Computed values

| Crystal | Case | Theory | Remark | Ga 2p ⟨ΔE$_{b}$⟩ over 24 Ga sites (zero at the mean Ga binding energy of the film without defects) [eV] | ΔE$_{B}$(Ga 2p) relative to the Ga average in the defect-free film (minimum of 24 Ga sites) [eV] | Ga 2p core-level binding energy shift relative to the Ga average in the defect-free film (maximum over 24 sites where the atom is Ga) [eV] |
|---|---|---|---|---|---|---|
| amorphous Ga-Zn-O with Ga:Zn = 5:1 | nearest metal to an H on metal at an O vacancy holding one H (charge +1) | LAK ΔSCF on r2SCAN geometries | not checked against measurements; a learned potential made the glass; without the cell's charged background, about 0.2 eV higher per unit of positive charge; some sites include a lasting rearrangement of the glass | 0.06 | -0.69 | 0.64 |